Simulation summary

| Formula | Space group | System | Theory | Remark | Result | measured |
|---|---|---|---|---|---|---|
| CdMgTe2 | R3m | - | DFT (PBEsol) | - | average volume per atom 33.8 Å³/atom | - |
| Cl6CsMg2Rb | P-6m2 | - | DFT (PBE) | - | calculated band gap Eg 4.99 eV | - |
| Be2HgSTe2 | P3m1 | - | HSE06 hybrid DFT | - | calculated band gap Eg 0.53 eV | - |
| low cristobalite (silicon(IV) oxide) | - | - | rigid-ion Morse (force field) | - | energy per atom referenced to the C2 structure -148.2 meV per atom | - |
| Hg2SeTe | R-3m | - | DFT (PBEsol) | - | N(E) within ~0.2 eV of EF 0.567 states/eV per atom; mean magnitude of the group velocity on the Fermi surface 6.747 10⁵ m/s | - |
| 14H-carborundum | P3m1 | (10-10) plane strained biaxially by +1.5% | PBE+D2 | - | calculated direct gap Eg,dir 2.888 eV | unstrained SiC (3C, F-43m): smallest direct gap 6.0 eV (298 K) |
| Ca3Zn2O5 | R-3m | - | rigid-ion Morse (force field) | - | elastic tensor component C44 82.67 GPa | - |
| Cd4HgSe2Te3 | Imm2 | -0.5% biaxial strain in the (100) plane | r2SCAN meta-GGA | - | average volume per atom 32.5 Å³/atom | - |
| Pt2Si3 | P-3m1 | - | SevenNet-l3i5 (machine-learned potential) | without LO-TO splitting | maximum zone-center phonon frequency (no LO-TO splitting) 314 1/cm | - |
| TaTi | Cmmm | - | LDA+SOC | - | total density of states (TDOS) at EF 1.819 states/eV per atom; mean magnitude of the group velocity on the Fermi surface 3.344 10⁵ m/s | - |
| O4TaV | Cmmm | P = 10 GPa | DFT (PBEsol) | - | calculated band gap Eg 0.00 eV | - |
| LaNaO6Sn2 | Fm-3m | P = 2.5 GPa | r2SCAN0 | - | calculated band gap Eg 4.97 eV | - |
| Ge2Pt6Si | P-62m | uniaxially strained by +2% along [1-100], zero transverse strain | SevenNet-0 (machine-learned potential) | - | total energy per atom referenced to zero strain 1.236 meV per atom; σ_uniaxial (tensile > 0) 2.436 GPa | - |
| CdZn2SeTe2 | Cm | -1.2% biaxial strain in the (010) plane | PBE0@PBE | - | calculated direct gap Eg,dir 2.326 eV | - |
| Cd4HgZnTe6 | Cm | at 4 GPa | HSE06@PBE | - | calculated direct gap Eg,dir 1.321 eV | - |
| AgAl | Cmmm | in the IrAg lattice | r2SCAN+rVV10 | - | N(E) within ~0.2 eV of EF 0.283 states/eV per atom; mean magnitude of the group velocity on the Fermi surface 10.93 10⁵ m/s | - |
| NiCoO2 | R-3m | +1.5% biaxial strain in the (0001) plane | DFT (PBEsol) | - | unit-cell parameter a 2.822 Å; unit cell dimension c 16.55 Å; mass per unit volume 6.530 g/cc; mean nearest-neighbour (NN) spacing 1.820 Å; minimum first-shell distance around Co 1.892 Å; longest Co bond length in the first coordination shell 1.892 Å | - |
| dimolybdenum nitride (Mo2N) | I41/amd | (001) plane strained biaxially by -3% | PET-OMAD-S (machine-learned potential) | - | total energy per atom referenced to zero strain 40.74 meV per atom; mean in-plane stress σ∥ (positive = tensile) -19.66 GPa | - |
| B2 nickel monoaluminide | Pm-3m | - | DFT-LDA | without LO-TO splitting | maximum zone-center phonon frequency (no LO-TO splitting) 310 1/cm | - |
| Hg5Se2Te3 | I-4m2 | - | DFT (PBE) | - | elastic tensor component C44 18.40 GPa; VRH Poisson's ratio 0.344; longitudinal wave speed cL in a polycrystal 2.695 km s⁻¹; aggregate shear-wave velocity VS 1.313 km s⁻¹; θD from the mean sound velocity 135.0 K | - |
| Al3As2GaP2 | R3m | - | AM05 | - | E_form -0.44 eV/atom | - |
| GeSbScTe4 | Cmme | (001) plane strained biaxially by +1.6% | DFT (PBE) | - | average volume per atom 31.3 Å³/atom | - |
| Al8CaY | Cmmm | - | DFT-LDA | - | N(E) within ~0.2 eV of EF 0.493 states/eV per atom | - |
| BaHoMn2O6 | Cmmm | - | PBE+U | - | E_form -2.71 eV/atom | - |